At the rev-vdW-DF2//r²SCAN+rVV10 level, the etch step (*N)SiF3 + HF(g) + NH3(g) → *NH + NH3(g) + SiF4(g) (HF breaking the last Si-N back bond, with NH3 as the proton's relay; once the site has reacted with 2 HF; the site also has a dative bond to *NH2) on β-phase Si$_3$N$_4$ (10$\bar{1}$0) surface functionalized with NH$_2$ at 4.5 groups/nm² and NH at 4.5 groups/nm² (1.32 nm² cell) (remark: not checked against measurements) shows a co-adsorption energy of both molecules before reaction (negative if bound) of -1.50 eV, a reaction energy (from the separated reactants to the separated products) of -0.38 eV, a reaction energy (from the separated reactants to the adsorbed products, before desorption) of -1.90 eV and a desorption energy of both gaseous products of 1.52 eV.
According to HSE06-D3(BJ)//r²SCAN+rVV10, the etch step (*O)3Si(OH) + HF(g) + HF(g) → (*O)2SiF(OH) + *OH + HF(g) (HF breaking the Si-O back bond, with a second HF as the proton's relay) on TMS-functionalized amorphous SiO$_2$ with 2.1 O-TMS groups/nm² and 2.1 OH groups/nm² (at the Si that starts bonded to O at 1.60, O at 1.61, O at 1.62 and O at 1.65 Å, whose 1.60 Å bond breaks, 1.45 nm² cell) (remark: not checked against measurements; one patch of a glass that a learned potential made; one site of one small amorphous model) has a co-adsorption energy of both molecules before reaction (negative if bound) of -1.01 eV, a reaction energy (from the separated reactants to the separated products) of 0.58 eV, a reaction energy (from the separated reactants to the separated products, at the best site found) of -0.87 eV and a reaction energy (from the separated reactants to the adsorbed products, before desorption) of 0.18 eV.